Calculated properties

HSE06 run on F2PRb5Se4 (space group Amm2) finished: theoretical least direct gap = 2.71 eV, theoretical band gap with spin-orbit coupling = 2.69 eV
r2SCAN run on AlC2Mn3 (space group P6_3/mmc) finished: reflectance (450 nm) = 50 %, reflectance (550 nm) = 51 %, reflectance (633 nm) = 51 %, reflectance (650 nm) = 51 %
r2SCAN run on TiNb4Rh5 (space group P4/mmm) finished: bulk modulus = 231 GPa
r2SCAN run on HgK (space group P-1) finished: colour CIELAB (L*) = 75, colour CIELAB (a*) = 3, colour CIELAB (b*) = 61, colour CIELAB (C*) = 61
r2SCAN run on Ag7F12Y (space group P-1) finished: elastic constant (C24) = 4.4 GPa, elastic constant (C25) = -3.2 GPa, elastic constant (C26) = 7.7 GPa, elastic constant (C34) = 0.2 GPa, elastic constant (C35) = -1.4 GPa, elastic constant (C36) = -3.6 GPa
r2SCAN run on Ca8Pt2Sb (space group C2/m) finished: interband ε2 (3 eV) = 6.2, interband ε2 (5 eV) = 4.5
r2SCAN run on CoMn4V5 (space group P4/mmm) finished: net magnetic moment = 0.1 μB per atom
r2SCAN run on In2Pd9Te (space group P4/mmm) finished: electrons per atom (filled shells, Pd 4d) = 9.3, band centre from the Fermi level (filled shells, Pd 4d) = -2.57 eV, electrons per atom (filled shells, In 5s) = 1.1, band centre from the Fermi level (filled shells, In 5s) = -5.90 eV, electrons per atom (filled shells, In 5p) = 1.9, band centre from the Fermi level (filled shells, In 5p) = -3.63 eV